Formula; Symmetry; Case; Functional; Remark; E_b (positive if bound) [eV]
Cu; Fm-3m; Al-N pair (Al on Cu's site and interstitial N), 108-site supercell, 4.05 Å apart, sharing 1 host neighbour, N beside 6 Cu; RPBE on rescaled r2SCAN geometries; not checked against measurements; 0.018